DFT results

| Compound | Case | Theory | Remark | net spin within the atom's Voronoi cell [electrons] |
|---|---|---|---|---|
| beta-trisilicon tetranitride | P(Si)–v(N) center, charge +1, spin 1/2, on the N site with 3 Si at a mean 1.74 Å, about C1 symmetry, nucleus: Si with 4 N at 1.72 to 1.75 Å, 2.91 Å from the atom with the most spin | DD-PBE0 on HSE06 geometries | this charge is never the stable one | 0.010 |